Calculated properties

Within transition-state theory on HSE06-D3(BJ)//r²SCAN+rVV10, the reaction C2H5* + H* → C2H6(g) (recombinative desorption) at two bonded surface atoms (Ga-C2H5 and Sb-H) on otherwise clean (110)-oriented GaSb surface (1.58 nm² surface cell) (remark: r2SCAN+rVV10 missed its lab check on barriers) is found to have a common logarithm of the reaction rate constant over the barrier (s⁻¹) at T = 400 °C of 2.8, a common logarithm of the reaction rate constant over the barrier (s⁻¹) at T = 550 °C of 4.7 and a common logarithm of the reaction rate constant over the barrier (s⁻¹) at T = 700 °C of 5.9. Within transition-state theory on HSE06-D3(BJ)//r²SCAN+rVV10 with a CCSD(T) cluster correction, the reaction O-Si(SiCl3)Cl2* + NH3 → O-SiCl2(NH2)* + SiHCl3 (co-reactant's ligand exchange; following O-H* + Si2Cl6 → O-Si(SiCl3)Cl2* + HCl; the grafted Si is bonded to one O of the surface; SiCl3 = trichlorosilyl) on α-cristobalite SiO2(101) with a single-silanol density of 4.9 nm⁻² (1.63 nm² supercell) (remark: r2SCAN+rVV10 missed its lab check on barriers) is found to have a log10 of the first-order rate constant in s⁻¹ for barrier crossing from the adsorbed state at 300 °C of 2.7 and a log10 of the first-order rate constant in s⁻¹ for barrier crossing from the adsorbed state at 400 °C of 4.2. Within transition-state theory on HSE06-D3(BJ)//r²SCAN+rVV10, the reaction O-H* + O-SiH(NMe2)2* → (O)2SiH(NMe2)* + HNMe2 (later ligand exchange; following O-H* + SiH(NMe2)3 → O-SiH(NMe2)2* + HNMe2; the grafted Si is bonded to one O of the surface) on 2×1-reconstructed silicon (100) surface with each dimer capped by one OH and one H, every OH at the same end along the row (1.18 nm² supercell) (remark: r2SCAN+rVV10 missed its lab check on barriers; may be largely strain) is found to have a decadic logarithm of the unimolecular rate constant in s⁻¹ for barrier crossing at 100 °C of -0.9, a decadic logarithm of the unimolecular rate constant in s⁻¹ for barrier crossing at 200 °C of 2.0, a decadic logarithm of the unimolecular rate constant in s⁻¹ for barrier crossing at 300 °C of 4.0 and a decadic logarithm of the unimolecular rate constant in s⁻¹ for barrier crossing at 400 °C of 5.3. The reaction O-H* + [Cu(iPr-amd)]2 → O-Cu2(iPr-amd)* + HiPr-amd (first ligand exchange; iPr-amd = N,N'-diisopropylacetamidinato) on hydroxylated (0001) surface of α-Al2O3 with a bridging OH density of 15.3 nm⁻² (1.37 nm² surface cell) was studied in transition-state theory on ωB97M-V//r²SCAN+rVV10 (remark: r2SCAN+rVV10 missed its lab check on barriers; the products lie above the transition state), where its log₁₀ of the first-order rate constant for reaction from the adsorbed state, in s⁻¹, at 100 °C equals -7.1, its log₁₀ of the first-order rate constant for reaction from the adsorbed state, in s⁻¹, at 200 °C equals -3.0, its log₁₀ of the first-order rate constant for reaction from the adsorbed state, in s⁻¹, at 300 °C equals -0.3 and its log₁₀ of the first-order rate constant for reaction from the adsorbed state, in s⁻¹, at 400 °C equals 1.6. Within transition-state theory on HSE06-D3(BJ)//r²SCAN+rVV10 with a CCSD(T) cluster correction, the etch step (*N)2SiF2 + HF(g) → (*N)SiF3 + *NH (HF breaking the Si-N back bond; once the site has reacted with 1 HF) on amorphous Si3N4 with 4.3 NH2 and 4.3 NH per nm² (at the Si that starts bonded to F at 1.59, F at 1.61, N at 1.73 and N at 1.75 Å, whose 1.73 Å bond breaks, 1.16 nm² cell) (remark: r2SCAN+rVV10 missed its lab check on barriers; a proton is already shared or passed in the adsorbed state; its edge-sharing tetrahedra may be unusually reactive; one patch of a glass that a learned potential made; one site of one small amorphous model; the surface is metastable, as it has a lower form) is found to have a base-10 logarithm of the first-order rate constant in s⁻¹ for reaction of the adsorbed reactant at 25 °C of -12.8, a base-10 logarithm of the first-order rate constant in s⁻¹ for reaction of the adsorbed reactant at 250 °C of -1.7 and a base-10 logarithm of the first-order rate constant in s⁻¹ for reaction of the adsorbed reactant at 600 °C of 4.2. Within transition-state theory on r²SCAN+rVV10, the reaction SiH2CH3* → SiH(CH3)* + H* (decomposition of an adsorbed fragment; the group's H moves to a surface Ge atom that is bonded to its site, and its Si atom bonds to a surface Ge atom that is bonded to its site) at neighbouring atoms of two dimers in one row (Ge-SiH2CH3 and Ge-H) on Ge(001)-(2×1) with no spectator adsorbates around the reaction site (2.56 nm² surface cell) (remark: this method missed its lab check on barriers; a state with two lone dangling bonds may have a lower, spin-polarized form; the reference surface relaxed to a lower form) is found to have a common logarithm of the reaction rate constant over the barrier (s⁻¹) at T = 300 °C of 7.8, a common logarithm of the reaction rate constant over the barrier (s⁻¹) at T = 400 °C of 8.5 and a common logarithm of the reaction rate constant over the barrier (s⁻¹) at T = 500 °C of 9.1. The reaction CH3* + H* → CH4(g) (recombinative desorption) at the two atoms of one dimer (Ge-CH3 and Sn-H) on otherwise Cl-covered Ge(001) with a (2×1) reconstruction (2.56 nm² surface cell) was studied in transition-state theory on rev-vdW-DF2//r²SCAN+rVV10 (remark: r2SCAN+rVV10 missed its lab check on barriers; the surface rearranged as it relaxed), where its common logarithm of the reaction rate constant over the barrier (s⁻¹) at T = 300 °C equals -1.0, its common logarithm of the reaction rate constant over the barrier (s⁻¹) at T = 400 °C equals 1.2 and its common logarithm of the reaction rate constant over the barrier (s⁻¹) at T = 500 °C equals 2.7. The etch step (*Ge)(*Si)GeCl2 + Cl(g) → (*Si)GeCl3 + *Ge• (Cl• breaking the Ge-Ge back bond; once the site has reacted with 1 Cl2) on Si0.5Ge0.5(100)-(2×1), with one Cl on each dimer atom (at a site where one Ge atom starts bonded to Cl at 2.18, Cl at 2.27, Si at 2.44, Ge at 2.53 Å, 1.22 nm² cell) was studied in transition-state theory on HSE06-D3(BJ)//r²SCAN+rVV10 with a ωB97M-V cluster correction (remark: r2SCAN+rVV10 missed its lab check on barriers; includes the strain of a crowded layer; one random arrangement of the alloy; semilocal DFT tends to lower or remove radicals' barriers; the saddle may be that of another motion), where its log10 of the first-order rate constant in s⁻¹ for reaction of the adsorbed reactant at 25 °C equals 10.3 and its log10 of the first-order rate constant in s⁻¹ for reaction of the adsorbed reactant at 250 °C equals 11.1. The reaction SiH3(NiPr2) → SiH3* + NiPr2* (dissociative adsorption) on clean (110) surface of InP (1.47 nm² surface cell) was studied in transition-state theory on HSE06-D3(BJ)//r²SCAN+rVV10 (remark: r2SCAN+rVV10 missed its lab check on barriers; a lower path may exist), where its log₁₀ of the first-order rate constant for reaction from the adsorbed state, in s⁻¹, at 100 °C equals -3.2, its log₁₀ of the first-order rate constant for reaction from the adsorbed state, in s⁻¹, at 200 °C equals 0.1, its log₁₀ of the first-order rate constant for reaction from the adsorbed state, in s⁻¹, at 300 °C equals 2.3 and its log₁₀ of the first-order rate constant for reaction from the adsorbed state, in s⁻¹, at 400 °C equals 3.8. Within transition-state theory on r²SCAN+rVV10, the reaction OH* + H* → O* + H2(g) (elimination from an adsorbed fragment; the group's H leaves with the other site's H, and its O atom bonds to that site) at two bonded surface atoms (Al-OH and N-H) on otherwise pristine AlN(10-10) surface (1.23 nm² supercell) (remark: not checked against measurements; its electronic state is in doubt) is found to have a decadic logarithm of the unimolecular rate constant in s⁻¹ for barrier crossing at 1100 °C of -4.1, a decadic logarithm of the unimolecular rate constant in s⁻¹ for barrier crossing at 1350 °C of -1.5 and a decadic logarithm of the unimolecular rate constant in s⁻¹ for barrier crossing at 1600 °C of 0.4. The reaction C2H5* → H* + C2H4(g) (β-hydride elimination; the group's β H atom goes to a surface Sb atom that is bonded to its site) at two bonded surface atoms (Al-C2H5 and bare Sb) on otherwise clean (110)-oriented AlSb surface (1.61 nm² surface cell) was studied in transition-state theory on r²SCAN+rVV10 (remark: not checked against measurements; the products lie above the transition state), where its common logarithm of the reaction rate constant over the barrier (s⁻¹) at T = 400 °C equals 0.6, its common logarithm of the reaction rate constant over the barrier (s⁻¹) at T = 550 °C equals 2.9 and its common logarithm of the reaction rate constant over the barrier (s⁻¹) at T = 700 °C equals 4.4. Within transition-state theory on r²SCAN+rVV10, the reaction SiH3(NiPr2) → SiH3* + NiPr2* (dissociative adsorption) on W(110), with half a layer of O in threefold hollows (2×1) (1.13 nm² cell) (remark: this method missed its lab check on barriers; a barrierless path may exist) is found to have a log₁₀ of the first-order rate constant for reaction from the adsorbed state, in s⁻¹, at 100 °C of -7.9, a log₁₀ of the first-order rate constant for reaction from the adsorbed state, in s⁻¹, at 200 °C of -3.4, a log₁₀ of the first-order rate constant for reaction from the adsorbed state, in s⁻¹, at 300 °C of -0.6 and a log₁₀ of the first-order rate constant for reaction from the adsorbed state, in s⁻¹, at 400 °C of 1.5. The etch step *Ga + *NH2 + HF(g) + HF(g) → *Ga-F + HF(g) + NH3(g) (HF turning NH2 into NH3, with a second HF as the proton's relay) on slab of GaN(0001) passivated with NH2 on ¾ of its uppermost Ga atoms and NH3 on the remaining ¼ (1.05 nm² surface cell) was studied in transition-state theory on ωB97M-V//r²SCAN+rVV10 (remark: not checked against measurements; a barrierless path may exist; a higher saddle may lie on the way; the polar slab has an unscreened field; the saddle covers only a later part of the step), where its log10 of the first-order rate constant for the step from the initial state, in s⁻¹, at 25 °C equals -11.3, its log10 of the first-order rate constant for the step from the initial state, in s⁻¹, at 250 °C equals -1.1 and its log10 of the first-order rate constant for the step from the initial state, in s⁻¹, at 600 °C equals 4.3. Within transition-state theory on r²SCAN+rVV10, the reaction O-H* + Mn(EtCp)2 → O-Mn(EtCp)* + EtCpH (first ligand exchange) on hydroxylated monoclinic HfO2(-111), with 2.3 terminal OH and 2.3 bridging OH per nm² (1.31 nm² cell) (remark: this method missed its lab check on barriers; a lower path may exist; crowded by its periodic images) is found to have a log₁₀ of the first-order rate constant for reaction from the adsorbed state, in s⁻¹, at 100 °C of 7.1, a log₁₀ of the first-order rate constant for reaction from the adsorbed state, in s⁻¹, at 200 °C of 8.4, a log₁₀ of the first-order rate constant for reaction from the adsorbed state, in s⁻¹, at 300 °C of 9.2 and a log₁₀ of the first-order rate constant for reaction from the adsorbed state, in s⁻¹, at 400 °C of 9.8. Within transition-state theory on r²SCAN+rVV10, the etch step ClF3(g) → Cl (on 2 O) + 3 F (each on 1 Ti) (ClF3 breaking its Cl-F bond) on bare tetragonal SrTiO3(001), TiO2-ended (1.21 nm² cell) (remark: not checked against measurements; a lower path may exist) is found to have a log10 of the first-order rate constant in s⁻¹ for reaction of the adsorbed reactant at 25 °C of 10.3, a log10 of the first-order rate constant in s⁻¹ for reaction of the adsorbed reactant at 250 °C of 11.1 and a log10 of the first-order rate constant in s⁻¹ for reaction of the adsorbed reactant at 600 °C of 11.6.